Computed values

a-SiO$_2$ with a surface OH coverage of 4.1 per nm², reaction O-H* + Hf(MeCp)2Me(OMe) → O-Hf(MeCp)2(OMe)* + CH4 (Hf(MeCp)2Me(OMe) = methoxo(methyl)bis(methylcyclopentadienyl)hafnium) at a full inhibitor layer of butylphosphonic acid (bound by BuPO3H2 + OH* → PC4H10O3* + H2O; 3.4 per nm²), 1.45 nm² cell, gas at 10 Pa by transition-state theory on ωB97M-V//r²SCAN+rVV10 (remark: not checked against measurements; from a constrained structure, not a true saddle; one patch of a glass that a learned potential made; the final products' energy is unknown; the slab has a lower form; with estimated vibrations) → log10 of the site-normalised net rate (s⁻¹) at 150 °C, parallel reactions not considered -44.6, log10 of the site-normalised net rate (s⁻¹) at 250 °C, parallel reactions not considered -36.8, log10 of the site-normalised net rate (s⁻¹) at 350 °C, parallel reactions not considered -31.5
surface reaction cyclo[CH(SiCl)CHCHCHCH]* → cyclo[CH(Si)CHCHCHCH]* + Cl* over the Si-terminated (111) plane of CoSi$_2$ by rev-vdW-DF2 → r(Cl···Si) of the scissile bond in the transition structure 2.89 Å, ν‡ (magnitude of the imaginary frequency, fixed slab) 83 cm-1, Bader charge on the adsorbate in the transition state (net) -0.29 e, ZPE correction to E$_a$,fwd -0.03 eV
amorphous SiBCN with 8% H (modelled as Si28B24N54C8H10), reaction Si-C + NH3 → Si-NH2 + H-C of one molecule with one Si-C bond, at one 1.77 Å bond picked for a low transition state and for a low product, with the attacked Si bonded to 2 N and 1 C, and the leaving C to 1 B and 2 Si at angles of 110° and 117° to the bond by rev-vdW-DF2 on r²SCAN+rVV10 geometries (remark: barely checked against measurements; the glass is a bond-switching model; this glass's gap and easiest reactions may be those of defects; probably about 0.2 eV too low, to judge by coupled cluster on molecules; the attacked bond doesn't fully break) → E$_{TS}$ (vs. free gas + empty glass) -0.31 eV, E$_{act}$ with respect to the molecule's most favorable state next to the bond 1.39 eV
tetragonal (P42/nmc) Hf0.5Zr0.5O2 with Er on 6.25% of the cation sites and compensating vacancies on 1.56% of the O sites, clamped to the polar phase's (111) plane at -2% biaxial strain, in its own lowest orientation, one quasi-random Hf15Zr15Er2O63 cell by r²SCAN+rVV10 (remark: the tetragonal cell is distorted, and is tetragonal only on average) → effective coordination number (ECN) of Er 7.6, average bond length of Er 2.304 Å, effective coordination number (ECN) of Hf 6.6, average bond length of Hf 2.125 Å, effective coordination number (ECN) of Zr 6.7, average bond length of Zr 2.153 Å
bare Cu(111) against SiOCH (modelled by methylated amorphous SiO$_2$ with 2.8 Si-CH$_3$ and 1.4 OH per nm²), initial uptake of HfCl4 after the inhibitor butylphosphonic acid (100 Pa; a layer with a one-molecule gap in each cell wherever it stays, which leaves SiOCH with none), precursor at 10 Pa by transition-state theory on rev-vdW-DF2//r²SCAN+rVV10 (no better than guessing on published processes) (remark: this method missed its lab check on sticking probabilities; first steps on ideal surfaces, not a film's selectivity; one patch of a glass that a learned potential made; the slab may have a lower form; this approach missed its lab check on selectivity; uptake on Cu(111) is rough) → log10 uptake rate on Cu(111) minus log10 uptake rate on SiOCH at 150 °C -12.5, log10 uptake rate on Cu(111) minus log10 uptake rate on SiOCH at 250 °C -10.1, log10 uptake rate on Cu(111) minus log10 uptake rate on SiOCH at 350 °C -8.5
SiH3Cl adsorbed on Si-terminated hexagonal MoSi2(10-11) by rev-vdW-DF2 → adsorption-induced change in zero-point energy 0.02 eV, q$_{Bader}$(ads) -0.02 e, work function change upon adsorption at one adsorbate per 1.07 nm² -0.24 eV, maximum harmonic vibrational wavenumber of the adsorbate 2200 cm-1
acac* + CH$_3$OH* → Hacac* + CH$_3$O* on Mo(110), Hacac: acetylacetone (enol), acac: acetylacetonate by harmonic transition-state theory on optB88-vdW//rev-vdW-DF2 (remark: the same calculation in rev-vdW-DF2 missed its lab check on barriers) → base-10 logarithm of the per-site reverse rate constant in s⁻¹ at 300 °C and unit coverages 10.0
Si dangling orbital (•Si≡Ge2Si) in the near-interface region of HfO$_2$/SiO$_2$ on (001)-oriented Si$_{0.75}$Ge$_{0.25}$ strained to the Si lattice, 0.6 Å into the Si0.75Ge0.25 from interface 4, the lower (001) face of Si0.75Ge0.25 against SiO2, total charge 0, reaction: Si• + NH3 → Si-NH2 + H by r²SCAN + transition-state theory with a kT/h prefactor (remark: one path at one site in one model; the bonds that change differ from those named; the released atom ends up bonded, not free; not checked against measurements) → log10 of the ZPE-corrected forward rate constant in s⁻¹ at 125 °C 0.1, log10 of the ZPE-corrected forward rate constant in s⁻¹ at 400 °C 5.6, zero-point-corrected log10 of the reverse reaction rate in s⁻¹ at 125 °C 8.1, zero-point-corrected log10 of the reverse reaction rate in s⁻¹ at 400 °C 10.3
one Cu atom on free-standing monolayer 1T-HfSe2 with one Se vacancy in the upper face by RPBE on r²SCAN+rVV10 geometries (remark: the same calculation in r2SCAN+rVV10 missed its lab check) → E$_b$ at the lowest-energy site, relative to the free atom (positive = bound) 2.75 eV, energy of the transition state for crossing the sheet, with the free atom as zero -1.49 eV, energy at the global minimum site vs. adatom on the pristine sheet -0.76 eV, energy difference between the penetration transition state and an adatom on the pristine sheet, positive if the transition state is higher 0.49 eV
N/Ti-terminated TiN(100) bearing a Cp adlayer, 1.07 nm² cell by r²SCAN+rVV10//rev-vdW-DF2 (remark: not checked against measurements; a forced packing, past saturation) → average formation energy per adsorbate with respect to CH$_4$ and H$_2$ gases, 4.7 adsorbates/nm² 6.36 eV, average formation energy per adsorbate with respect to CH$_4$ and H$_2$ gases, 5.6 adsorbates/nm² 6.87 eV
gaseous MnOBr2⁺, quintet, rearranged, cation of: dibromooxomanganese by ωB97X-D3(BJ) → harmonic normal-mode frequency no. 1 of 6 counted from the lowest 52 cm-1, harmonic normal-mode frequency no. 2 of 6 counted from the lowest 62 cm-1, harmonic normal-mode frequency no. 3 of 6 counted from the lowest 168 cm-1, harmonic normal-mode frequency no. 4 of 6 counted from the lowest 395 cm-1, harmonic normal-mode frequency no. 5 of 6 counted from the lowest 576 cm-1, harmonic normal-mode frequency no. 6 of 6 counted from the lowest 699 cm-1
amorphous In-Ga oxide (In:Ga = 1:1), Ga atom (bonded to 5 O; 3.82 Å from the defect) at an O vacancy holding one H (charge -1; as H on metal; the missing O was bonded to 1 In and 2 Ga; nearest metals Ga at 1.9 Å, Ga at 2.1 Å, In at 2.2 Å, In at 3.5 Å and Ga at 3.7 Å) by r2SCAN (remark: such values missed their lab check; a learned potential made the glass; metals trap two of the electrons, and in HSE06 such forms are almost never as stable as charge +1) → ⁷¹Ga C_Q 7.6 MHz, electric field gradient asymmetry parameter 0.51
an isolated pair of neutral H and Xe atoms, lowest electronic state found, positive if the Xe end is positive by scalar-relativistic r²SCAN → dipole at 0.05 Å internuclear separation 0.53 D, dipole at 0.07 Å internuclear separation 0.51 D, dipole at 0.1 Å internuclear separation 0.64 D, dipole at 0.125 Å internuclear separation 0.68 D, dipole at 0.15 Å internuclear separation 0.68 D, dipole at 0.2 Å internuclear separation 0.82 D
the first transition state in the aqueous cleavage of the Si-O bond of Si(OH)3-OSiF3 (a cluster model of SiO2) by OH⁻, 3 further explicit waters, etchant at 1 mol/L, associative path; at this point: Si-O forms and 2 H transfers by ωB97M-V/SMD//B3LYP-D4 → Wiberg bond order between the central Si and the leaving O 0.54, IAO-derived charge of the silicon center 1.88 e, IAO-derived partial atomic charge on the O being displaced -1.03 e, Wiberg bond index of the forming Si–O bond 0.28
attack by two HF(aq) on the SiN_x model cluster Si(NH$_2$)$_3$-N(SiH$_3$)$_2$ with rupture of the Si–N bond, 3 further explicit waters, etchant at 1 mol/L, its parts already together, an alternative to the lowest path found, associative path by PBE0-D3(BJ)/SMD//B3LYP-D4 (remark: this method missed its lab check; ωB97M-V's Si-N barriers are far below those from measured etch rates) → Gibbs free energy barrier at 25 °C (largest rise from the reactants or any preceding minimum) 91.0 kJ/mol
gallium zinc oxide (amorphous, 2 Ga per 1 Zn), Ga atom (bonded to 4 O; 3.62 Å from the defect) at an O vacancy holding one H (charge -1; as H on metal; the missing O was bonded to 2 Ga and 1 Zn; nearest metals Ga at 1.4 Å, Zn at 1.5 Å, Ga at 2.1 Å, Zn at 3.1 Å and Ga at 3.3 Å) by r2SCAN (remark: such values missed their lab check; a learned potential made the glass; metals trap two of the electrons, and in HSE06 such forms are almost never as stable as charge +1) → ⁷¹Ga C_Q -15.9 MHz, electric field gradient asymmetry parameter 0.15
Mo$_5$Si$_3$ (I4/mcm), off-center Cl on the Mo site, the 4b Mo site by r²SCAN + defect scattering theory (remark: not checked against measurements) → Tr(Δρ$_0$)/(3c) (c → 0) 59.7 μΩ cm per at.%, dρ_0,a/dc (c → 0) 55.0 μΩ cm per at.%, c-axis residual resistivity per atomic percent in the dilute limit 69.3 μΩ cm per at.%
OH- and H-passivated Si(100)-2×1 (one of each per dimer, OH lining one side of the row and H the other), surface O atom (bonded to H and Si, and to Hf of the adsorbate; level with the adsorbate-free surface's top heavy atom; one of 2 alike) beside intact adsorbed HfF4, coverage 0.85 per nm² by r²SCAN+rVV10 → d_O-H 0.97 Å, d_O-Si 1.71 Å, O(surface)-Hf(adsorbate) bond distance 2.36 Å
surface reaction HCO_ads → CH_ads + O_ads on single-crystal Co(0001) by RPBE//rev-vdW-DF2 (remark: not checked against measurements) → reaction energy relative to isolated adsorbed species, without coadsorbate interactions -0.67 eV
Ti segregated at the Σ5 (210)[001] symmetric tilt grain boundary in fcc Rh, one solute atom per 0.81 nm² by r2SCAN (remark: this method missed its lab check) → min E$_{seg}$ vs. substitutional solute in bulk Rh (E$_{seg}$ < 0: segregation favored) -0.07 eV
uncovered (110) face of tungsten, Zr atom (in C8H23N4Zr; bonded to H and 4 N, and to 2 W of the surface) of reacted Zr(NMe2)4 (split into C8H23N4Zr (on W) and H (on W)), coverage 0.88 per nm² by r²SCAN ΔSCF on r²SCAN+rVV10 geometries (remark: its lab check passed, but had no case like this; its calibration, in a metal, may not carry over; other products may be lower; less sure for a transition metal in a compound) → Zr 3d5/2 core-level binding energy relative to E$_F$ (calibrated against one experimental peak) 180.06 eV
gas-phase reaction BMe2(OMe) → BHMe2 + HCHO by ωB97M(2)//PBE0-D3(BJ) (remark: not checked against measurements) → ΔH$_{rxn}$ at 298 K 230.8 kJ/mol
beta-Si$_3$N$_4$ (P6$_3$/m), (O$_{N}$–C$_{N}$) defect complex, in its lowest form at each charge by DD-r²SCAN (remark: the pair may not be bound; not checked against measurements) → (0/1+) defect level above the top of the valence band 1.83 eV, pressure coefficient of the (+1/0) transition level relative to the valence band maximum -4 meV/GPa, pressure derivative of the (+1/0) level depth below the conduction-band minimum 18 meV/GPa
copper–krypton neutral-atom pair in isolation, lowest electronic state found, the interaction energy over the bare nuclei's repulsion by scalar-relativistic r²SCAN (remark: not checked against measurements) → screening function at an interatomic distance of 0.25 Å 0.176, screening function at an interatomic distance of 0.3 Å 0.139, screening function at an interatomic distance of 0.35 Å 0.107, screening function at an interatomic distance of 0.4 Å 0.0848, screening function at an interatomic distance of 0.45 Å 0.0686, screening function at an interatomic distance of 0.5 Å 0.0556